Simulation summary

| Formula | Space group | Theory | Remark | Result |
|---|---|---|---|---|
| amorphous AlN/GaN | - | r²SCAN | a learned potential made the glass | insulator density 2.82 g/cm³; insulator's optical permittivity 4.18 |
| cubic FeNi3(110)/cubic BeS(110) junction | - | r²SCAN+rVV10 | this method failed a lab check: work of separation | work of separation 1.92 J/m² |
| cubic TaC(100)/orthorhombic MoP2(010) junction | - | r²SCAN+rVV10 | - | work of separation 1.45 J/m²; shortest distance across 2.60 Å; contact potential -1.24 eV |
| cubic ScAl3(100)/tetragonal ZnF2(110) junction | - | r²SCAN+rVV10 | - | shortest distance across 1.87 Å; interface dipole -1.62 eV |
| TiSi2(111) (Fddd)/trirutile ZnSb2O6(100) junction | - | r²SCAN+rVV10 | - | shortest distance across 1.62 Å; interface dipole -1.51 eV |
| NdPtAl | Pnma, orthorhombic | r²SCAN | - | density 9.71 g/cm³; energy above competing phases -40 meV/atom; states at Fermi level 0.58 per eV per atom |
| Rh(111) bonded to β-gallia-type Al2O3(100) | - | r²SCAN+rVV10 with HSE06 band edges | - | electron barrier 3.08 eV |
| P63mc Ru7B3(0001) on Fm-3m Rb2SnCl6(111) | - | r²SCAN+rVV10 | this method failed a lab check: work of separation | work of separation 1.24 J/m² |